Within PET-OMat-S (machine-learned potential), LaNiSn (space group No. 194) (remark: without LO-TO splitting) is found to have a top optical phonon of 189 cm-1.